Crystal	Symmetry	Case	Functional	Remark	Result
bare molybdenum(110)	-	Mo(CO)6 adsorbed on a full inhibitor layer of butyl(dimethylamino)dimethylsilane (bound by SiMe2(nBu)(NMe2) → SiC8H20N* + ½ H2; 2.0 per nm²), less one molecule per cell,, surface cell area 1.54 nm²	optB88-vdW//r²SCAN+rVV10	not checked against measurements	molecular ΔE_ads (negative for binding) -0.64 eV
O-site H (H_O) in a low-density amorphous InGaZnO4 model (4.75 g/cm³)	-	avg. over sites	HSE06 (relaxed in HSE06) + transition-state theory with r²SCAN prefactors	a learned potential made the glass; not checked against measurements	log10 k_hop(100 °C) in s⁻¹, minimum-Ea H migration between metal cations, defect charge +1 -7.0; log10 k_hop(250 °C) in s⁻¹, minimum-Ea H migration between metal cations, defect charge +1 -1.0; log10 k_hop(400 °C) in s⁻¹, minimum-Ea H migration between metal cations, defect charge +1 2.3
monoclinic gallium(III) oxide	-	carbon-for-oxygen substitution, three-coordinate oxygen site adjoining two Ga-centered tetrahedra, defect charge +4, carbon displaced on relaxation, akin to a vacancy-interstitial complex	HSE06 (partly with r²SCAN force constants) + T-matrix	not checked against measurements; the defect's scattering is probably a little low; a weak resonance can come from the cell's size; rough, as an atom is too loosely held to be harmonic	frequency of resonant phonon scattering 0.27 THz
CH4* dissociation to CH3* and H* on the Mo/N termination of β-Mo2N(001)	-	-	rev-vdW-DF2	-	C-H separation at the saddle point for the dissociating bond 1.53 Å; modulus of the imaginary harmonic frequency of the transition structure on a rigid slab 1051 cm-1; Bader charge on the adsorbate in the transition state (net) -0.36 e; ΔE_ZPE‡ for the forward reaction -0.12 eV
MeNH2 adsorbed on bare NiSi(010), in the setting Pnma, whose b is the shortest axis	-	coverage 0.89 × 10¹⁴ cm⁻², molecular state	r²SCAN+rVV10	not checked against measurements; the thin slab distorts; the surface is metastable, as it has a lower form	E_ads (negative for stable adsorption) -1.64 eV
polar orthorhombic (Pca21) HfO2 with Sc on 6.25% of the cation sites, compensating vacancies on 1.56% of the O sites and uncompensated vacancies on 3.12% of the O sites	-	stress-free, one quasi-random Hf30Sc2O61 cell	r2SCAN	not checked against measurements	cell length a 5.238 Å; b 5.025 Å; cell length c 5.056 Å
α-quartz SiO2(0001) with 9.7 geminal silanols per nm²	-	etch step (*O)2Si(OH)2 + H2O(g) + NH3(g) → (*O)Si(OH)3 + *OH + NH3(g) (H2O breaking the Si-O back bond, with NH3 as the proton's relay), 1.44 nm² cell	HSE06-D3(BJ)//r²SCAN+rVV10 with a ωB97M-V cluster correction	not checked against measurements; a better way to the gas may need less	desorption energy E_des of the volatile product 0.39 eV
SiO2 on the polar faces of 4H-SiC	-	C atom (bonded to 1 C at 1.30 Å and 2 Si at 1.83 Å; bonded to the added C; 6.1 Å into the 4H-SiC from the interface at the C face (000-1) of 4H-SiC) at interstitial C (charge +1; spin moment 1 μB; 5.3 Å into the 4H-SiC from the interface at the C face (000-1) of 4H-SiC) in a stack	PBEsol ΔSCF on HSE06 geometries	atoms' shifts narrowly missed their lab check; one small model of the interface; includes a move of the unpaired electrons, which photoemission may not show	final-state component of the C 1s CLS vs. the same atom in the defect-free cell -0.66 eV
4H-SiC	P63mc	O on C's site next to interstitial O, 4H polytype, charge +1, spin 1/2, on the hexagonal site of C, about Cs symmetry, nucleus: O with 3 Si at 1.75 to 1.80 Å, part of the defect, 2.75 Å from the atom with the most spin	DD-PBE0 on HSE06 geometries	this charge is never the stable one	a_iso(¹⁷O) -114 MHz; ¹⁷O axial hyperfine parameter b with A∥ = a + 2b -6.53 MHz; e²qQ/h for ¹⁷O 6.83 MHz; atomic spin population (Voronoi partitioning) 0.085 electrons
wurtzite GaN with Be on 12.5% of the cation sites and Sn on 12.5% of the cation sites	-	stress-free, one quasi-random Ga36Be6Sn6N48 cell	r2SCAN	not checked against measurements	square of the thickness-mode electromechanical coupling factor kt 1.7 %
zinc-blende GaP	F-43m	Cl on P's site	DD-RSH-CAM	-	distance between Cl and its nearest neighbor Ga in the +2 charge state 2.58 Å; Cl displacement from the ideal lattice site, charge state +2 0.06 Å; distance between Cl and its nearest neighbor Ga in the 0 charge state 2.36 Å; Cl displacement from the ideal lattice site, charge state 0 0.97 Å; distance between Cl and its nearest neighbor Ga in the -2 charge state 2.25 Å; Cl displacement from the ideal lattice site, charge state -2 1.39 Å
clean monoclinic ZrO2(-111) surface	-	etch step *ZrF + HF(g) → *ZrF-F + H (on 1 O) (HF splitting its H-F bond; once the site has reacted with 1 HF), 1.33 nm² supercell	r²SCAN+rVV10	-	new zirconium–fluorine bond length in the product 2.26 Å
cubic magnesia	Fm-3m, No. 225	chlorine-for-oxygen substitution, charge +1, atom: Mg with 5 O at 1.94 to 2.12 Å and 1 Cl at 2.32 Å, 2.3 Å from the defect	HSE06 ΔSCF on r²SCAN geometries	such values missed their lab check, which had only other elements; the frozen core may make Mg's shifts 10 to 20% too large	EB(Mg 2p) − EB(Mg 2p, perfect crystal) 0.66 eV
hydroxylated wurtzite ZnO(10-10), with 3.0 terminal OH, 3.0 bridging OH and 3.0 H2O per nm²	-	surface Zn atom (bonded to 4 O; 1.6 Å below the surface's top heavy atom; one of 8 alike)	r²SCAN ΔSCF on r²SCAN+rVV10 geometries	its calibration, in a metal, may not carry over	Zn 2p3/2 core-electron binding energy (CEBE) relative to vacuum after calibration to a single measured line 1026.02 eV
the gas-phase dissociative electron attachment e⁻ + AsFBr2 → AsBr2⁻ + F	-	-	r²SCAN-D4//ωB97X-D3(BJ)	not checked against measurements; a ground state's spin is unsure	0 K thermochemical threshold energy 2.67 eV
H⁺ + C2HF + 2e⁻ channel in electron ionization of gaseous CHF=CH	-	parent molecule: 2-fluorovinyl radical	ωB97M-V//ωB97X-D3(BJ)	not checked against measurements	0 K thermochemical threshold energy 15.50 eV